Formula & System & Method & Remark & Nuclear quadrupole coupling constant C_Q of ⁶⁷Zn [MHz] \\
\hline
amorphous InGaZnO4 & Zn atom (bonded to 4 O at 1.92 to 2.00 Å), defect-free, quenched sample 8 & HSE06 on r2SCAN geometries & such values missed their lab check; a learned potential made the glass & -16.1 \\